## substrate-free 1L 2H-MoSe2 with one Fe adatom
HSE06 hybrid DFT results
remark: such sites, shapes and spins missed their lab check
total magnetic moment (spin only) in charge state +1: 3 μB
dNN(Fe–Se), q = +1: 2.43 Å
Δz of Fe above the outermost atomic plane (q = +1): 1.45 Å
Bader charge of Fe for the defect in charge state +1: 0.69 e
total magnetic moment (spin only) in charge state 0: 4 μB
dNN(Fe–Se), q = 0: 2.46 Å

## dititanium nitride (Ti2N) in P42/mnm, Ca substituting for Ti (CaTi)
r2SCAN meta-GGA results
remark: not checked against measurements
heat of solution of calcium (references: bulk Ca and bulk Ti): 3.04 eV

## amorphous In-Zn-O with In:Zn = 2:1, O atom (of a hydroxyl; neighbours In at 2.21 Å (which has 5 O), In at 2.25 Å (6 O), In at 2.45 Å (6 O); H at 0.975 Å; 0.98 Å from the defect) at interstitial H (charge +1; as a hydroxyl; nearest metals In at 2.6 Å, In at 2.6 Å, In at 2.6 Å, In at 2.7 Å and Zn at 2.8 Å), 1 eV broadening, energy scale calibrated to ZnO's measured peak
r2SCAN with half a core hole results
remark: such values missed their lab check; a learned potential made the glass; includes a lasting rearrangement of the glass
O K-edge absorption onset at a cross section of 0.25 Mb: 532.85 eV
normalized first moment of the O K-edge XAS spectrum over 528–548 eV: 539.76 eV
O K-edge XANES peak energy (peak 1 of 3): 536.2 eV
O K-edge absorption peak energy (2nd of 3 peaks): 539.0 eV
E_peak (O K-edge absorption, peak 3 of 3): 545.7 eV

## amorphous In-Ga-Zn oxide (In:Ga:Zn = 2:3:1), O atom (bonded to 1 In and 2 Ga; 3.92 Å from the defect) at an O vacancy with one H 2.9 Å away (charge -1; as H on metal; the missing O was bonded to 2 In and 2 Ga; the metals nearest to the vacant site are Zn at 0.9 Å, In at 2.2 Å, In at 2.4 Å, Ga at 2.6 Å and Zn at 3.4 Å)
r2SCAN meta-GGA results
remark: not checked against measurements; a learned potential made the glass; metals trap two of the electrons, and in HSE06 such forms are almost never as stable as charge +1; without the cell's charged background, about 0.2 eV higher per unit of positive charge; with the core hole its sign may differ
initial-state oxygen 1s core-electron binding energy minus its mean value in the film without defects: 0.37 eV
initial-state O 1s core-level shift (CLS) from the same atom's binding energy in the pristine structure: 0.38 eV

## amorphous Ga-Zn-O with Ga:Zn = 2:1, Ga atom (bonded to 4 O; 3.33 Å from the defect) at interstitial H (charge -1; as a hydroxyl; nearest metals Ga at 2.4 Å, Zn at 2.5 Å, Zn at 3.1 Å, Ga at 3.1 Å and Zn at 3.2 Å)
r2SCAN meta-GGA results
remark: not checked against measurements; a learned potential made the glass; it may ionize in a larger cell; metals trap two of the electrons; without the cell's charged background, about 0.2 eV higher per unit of positive charge; with the core hole its sign may differ
initial-state gallium 1s core-electron binding energy minus its mean value in the film without defects: 0.06 eV
initial-state Ga 1s core-level shift (CLS) from the same atom's binding energy in the pristine structure: -0.13 eV

## interstitial Hf atom in amorphous hydrogenated silicon nitride, a-SiN:H, containing 20 at.% H, charge 0, mean over cells' lowest sites
r2SCAN+rVV10 on r2SCAN geometries results
remark: not checked against measurements; the glass is a bond-switching model; the glass settled further in some cells
dissolution energy relative to bulk Hf: -1.06 eV
E_sol vs. isolated Hf atom: -7.74 eV

## Be-substituted m-phase ZrO2 (P21/c) with a Be cation fraction of 3.12% and a compensating O-vacancy fraction of 1.56%, clamped to the polar phase's (111) plane at 0% biaxial strain, in its own lowest orientation, one quasi-random Zr31BeO63 cell
r2SCAN meta-GGA results
remark: not checked against measurements; the monoclinic phase is strongly distorted
ΔE relative to the polar Pca2_1 film: 17.3 meV per formula unit

## Hf0.5Zr0.5O2 (orthorhombic, Pca21, polar) with 3.12% of the anions replaced by N and 3.12% by F, stress-free, one quasi-random Hf16Zr16O60N2F2 cell
r2SCAN+rVV10 results
Q_Bader(Hf), mean: 2.72 e
Q_Bader(Zr), mean: 2.68 e
Q_Bader(O), mean: -1.36 e
Q_Bader(N), mean: -1.71 e
Q_Bader(F), mean: -0.82 e

## amorphous In-Zn-O with In:Zn = 5:1, O atom (bonded to 2 In and 2 Zn; 3.02 Å from the defect) at interstitial H (charge -1; as H on metal; nearest metals In at 1.8 Å, Zn at 1.9 Å, In at 2.8 Å, Zn at 2.9 Å and In at 2.9 Å)
LAK on r2SCAN geometries results
remark: such values missed their lab check; a learned potential made the glass; usually not the lowest form at this charge
C_Q (e²qQ/h) of ¹⁷O: -2.32 MHz

## bare θ-TaN(0001), ending in Ta, surface Ta atom (bonded to 3 N, and to O of the adsorbate; level with the adsorbate-free surface's top heavy atom; one of 6 alike) beside reacted RuO4 (split into Ru (on Ta) and 4 × O (on Ta)), coverage 1.12 per nm²
r2SCAN on r2SCAN+rVV10 geometries results
remark: the surface is metastable, as it has a lower form; other products may be lower
ground-state Bader charge of Ta: 1.23 e
Bader atomic charge q(Ta) in the core-hole final state, hole charge counted: 0.63 e
CLS_max − CLS_min for Ta 4f7/2 over like atoms (initial state): 0.13 eV

## amorphous Si40O70 (SiOₓ, x = 1.75), one He atom, at one cell's lowest site, centred 3.13 Å from the nearest atom of the undisturbed glass, closest contact He to O 3.12 Å, at rest
r2SCAN+rVV10 results
remark: the glass is a bond-switching model
maximum guest harmonic frequency in the frozen-host approximation: 100 1/cm
2nd largest harmonic wavenumber of the guest species with the host immobilized: 90 1/cm
3rd highest harmonic normal-mode frequency of the gas species with the glass network fixed: 70 1/cm

## decomposition of CH3NCH* to CH3N* + CH* on D0₂₃-structured (I4/mmm) ZrAl3(110) with Al termination
RPBE//rev-vdW-DF2 results
remark: not checked against measurements
ΔrE for separately adsorbed species: -0.30 eV

## Ni atom inserted into amorphous In2O3, charge +3, mean over cells
r2SCAN meta-GGA results
remark: a learned potential made the glass
Ni Bader charge, initial configuration of migration: 1.39 e
net spin moment at the initial site of the migration path: 1 μB
closest-atom distance from Ni at the starting site for migration: 1.83 Å
deformation energy of the glass, initial site of the hop: 4.92 eV

## 4H-silicon carbide, Ga substituting for Si complexed with Mg substituting for Si (GaSi–MgSi), 4H polytype, charge 0, Cs symmetry, local vibrational mode: the 3rd highest of 3, mostly of atoms other than the defect's Mg, in a phonon gap
r2SCAN meta-GGA results
mode KE fraction on one C (2.15 Å from defect Mg): 0.29
mode KE fraction on one C (2.12 Å from defect Mg): 0.19
mode kinetic energy fraction on the defect Mg: 0.03
mode KE fraction on one C (2.08 Å from defect Mg): 0.03

## one adsorbed Cr atom on the bare (110) surface of RuAl
r2SCAN+rVV10 results
remark: this method missed its lab check on barriers; the program warned about an electronic state; the slab's magnetism may be an artefact
surface migration energy by the hopping mechanism, easiest direction: 0.613 eV

## a rearranged form of bare monoclinic ZrO2(001), after adsorbing 5.6 HF per nm², 1.07 nm² cell
rev-vdW-DF2//r2SCAN+rVV10 results
remark: a rebuilt layer, which a real surface needn't reach
vacuum potential energy step change from the unmodified surface, relative to the deep-slab potential: -0.64 eV

## hydroxylated α-Al2O3(0001) slab bearing 15.3 bridging OH per square nanometer of surface, band of the bend of OH bonded to two Al (the 3rd highest in wavenumber of 3 such; 4 modes per cell) at the reacting site after the step O-H* + (O)2HfCl2* → (O)3HfCl* + HCl (earlier: HfCl4 binds at O-H and loses Cl as HCl, then the grafted group loses Cl as HCl to another O-H), 1.4 nm² cell
GGA-PBEsol results
remark: such values missed their lab check in r2SCAN+rVV10; the product may have lower forms; less sure, as it couples to atoms that were held
intensity-weighted centroid of the harmonic frequencies: 759 1/cm

## amorphous In-Ga-Zn-O (In:Ga:Zn = 1:3:6), O atom (bonded to 1 Ga and 3 Zn; 2.81 Å from the defect) at an O vacancy with one H 2.9 Å away (charge -1; as H on metal; the missing O was bonded to 1 Ga and 3 Zn; the metals nearest to the vacant site are Zn at 1.7 Å, Ga at 1.7 Å, Zn at 1.7 Å, Zn at 2.6 Å and Zn at 2.9 Å)
HSE06 on r2SCAN geometries results
remark: such values missed their lab check; a learned potential made the glass; metals trap two of the electrons, and in HSE06 such forms are almost never as stable as charge +1
C_Q (e²qQ/h) of ¹⁷O: 2.44 MHz

## bare Cu(111) surface, one impact of a neutral 25 eV O atom, incident along the normal, on a line that passes 0.71 Å from Cu at the top and 1.90 Å from Cu at the top, slab at 0 K
r2SCAN molecular dynamics results
remark: the total energy wasn't well conserved; one trajectory, not a mean
largest kinetic energy acquired by a recoiling Cu atom of the target: 8.48 eV

## solution-phase reaction HF + Ga(OH)2(NHGaF(OH)(H2O))(H2O) → Ga(OH)2(NH2)(H2O) + GaF2(OH)(H2O) (H2O solvent), undissociated molecules at 1 mol/L in pure water, no explicit solvent
LC-ωPBE-D3(BJ)/SMD//B3LYP-D4 results
remark: checked against only a few measurements; the continuum hydrates HF too weakly
ΔG of reaction (25 °C): -36.3 kJ/mol

## the reaction Al(CH3)3* → Al(CH3)2* + CH3* on Al-terminated θ-CuAl2(001) precovered with 1.1 iPr-amd per nm², 1.83 nm² cell, iPr-amd: N,N'-diisopropylacetamidinate
r2SCAN+rVV10//rev-vdW-DF2 results
remark: this method puts whole depositions too far uphill
ΔrE for separately adsorbed species: 0.00 eV

## titanium disilicide (TiSi2) in Fddd, random substitution of silicon by sulfur, 6.2 per 100 lattice sites, or 9% of the Si sites
GGA-PBEsol results
mass per unit volume: 4.22 g cm⁻³
ΔV/V0 vs. the defect-free crystal with equal site count (uncertainty ≥ 0.5 percentage points): -0.3 %

## interstitial H near the interface of HfO2 on GaN(0001), 0.1 Å into the GaN from interface 2, the N face, (000-1), of GaN against HfO2, bonded to 1 N at charge +1, bonded to 2 Hf at charge -1
HSE06 hybrid DFT results
remark: one site in one model
M_tot (spin) for charge state +1: 0.00 μB
minimum bond length at the H atom (H–N bond), charge state +1: 1.033 Å
atomic charge of H in the intrinsic atomic orbital basis, charge state +1: 0.29 e

## gaseous MoCp(allyl), name: (allyl)(cyclopentadienyl)molybdenum
binary-encounter-Bethe (BEB) theory on G0W0 levels//ωB97X-D3(BJ) results
remark: not checked against measurements; a ground state's spin is unsure
total electron-impact ionization cross section at 50 eV: 27.4 Å²
total electron-impact ionization cross section at 70 eV: 28.3 Å²
total electron-impact ionization cross section at 100 eV: 27.0 Å²
total electron-impact ionization cross section at 200 eV: 21.0 Å²
total electron-impact ionization cross section at 500 eV: 12.1 Å²
total electron-impact ionization cross section at 1000 eV: 7.32 Å²